DFT results

Pb₃ZrTi₂O₉ [No. 99] (biaxially strained by +2% in the (001) plane, cell otherwise fixed) was studied in PBEsol, where its hole mass (harmonic mean over directions) equals 0.553 m_e, its energy relative to the unstrained cell equals 9.563 meV/atom and its mean in-plane stress, positive in tension equals 5.977 GPa.